Simulation summary

crystal; case; theory; remark; result
gas-phase negative ion formation via e⁻ + SeHI → SeI⁻ + H; -; r2SCAN-D4//ωB97X-D3(BJ); not checked against measurements; thermochemical onset at 0 K 0.50 eV
a-Ta2O5 slab with 4.7 surface OH per nm²; "MoCl5 adsorbed on a full inhibitor layer of aniline (bound by aniline + OH* → C6H6N* + H2O; 3.9 per nm²), less one molecule per cell,, 1.27 nm² of surface per supercell"; transition-state theory on optB88-vdW//r2SCAN+rVV10; "not checked against measurements; one patch of a glass that a learned potential made; the adsorbed precursor is ionized, so this holds only at about one per cell; the slab has a lower form; with estimated vibrations"; "Arrhenius Ea for molecular desorption at 400 °C 0.96 eV; common logarithm of k_des in s⁻¹ for the molecularly adsorbed species leaving intact at 250 °C 7.3; common logarithm of k_des in s⁻¹ for the molecularly adsorbed species leaving intact at 400 °C 9.4; common logarithm of k_des in s⁻¹ for the molecularly adsorbed species leaving intact at 550 °C 10.7"